RbSrIrH6 (F-43m), in the CsSrIrH6 lattice by DFT (PBEsol) => lowest optical phonon at the zone centre (negative if imaginary) 72.93 cm⁻¹, mean electronic relative permittivity 3.477, long-wavelength refractive index (mean over directions) 1.865, birefringence (extraordinary less ordinary index) 0.000
InGa5ScN7 (R3m) by DFT (PBEsol) => lowest optical phonon at the zone centre (negative if imaginary) 44.89 cm⁻¹
Al4P2AsSb (R3m), +3% (0001) biaxial strain by DFT (PBEsol) => lowest optical phonon at the zone centre (negative if imaginary) 50.79 cm⁻¹, mean lattice thermal conductivity at 300 K 21.84 W/(m K), lattice thermal conductivity across the c axis at 300 K 27.64 W/(m K), mean lattice thermal conductivity at 300 K with a single isotope of each element 21.98 W/(m K)
LaZrPO6 (P312) by r2SCAN meta-GGA => lowest optical phonon at the zone centre (negative if imaginary) 72.05 cm⁻¹, mean electronic relative permittivity 3.888, long-wavelength refractive index (mean over directions) 1.972, birefringence (extraordinary less ordinary index) -0.109
Mn2OSe (I-42d) by DFT (PBEsol) (remark: not the ground state) => lowest optical phonon at the zone centre (negative if imaginary) 66.45 cm⁻¹
2H-tungsten diselenide, [11-20]–[0001] shear strain: +3% by r2SCAN+D3(BJ) => lowest optical phonon at the zone centre (negative if imaginary) 20.40 cm⁻¹
TaAs (I41md) by DFT-LDA => lowest optical phonon at the zone centre (negative if imaginary) 126.6 cm⁻¹
B2 NiMn (Pm-3m), +1.5% uniaxial strain along [001] by r2SCAN meta-GGA => lowest optical phonon at the zone centre (negative if imaginary) 259.2 cm⁻¹